Computed values

SevenNet-l3i5 (machine-learned potential) gives BaPbTi3O8 (space group Cm) (remark: doubtful: the cell and its end members may not have kept one structure) a mixing energy relative to Pb2Ti3O8 and Ba2Ti3O8 in the C2/m structure of -11.27 meV atom⁻¹.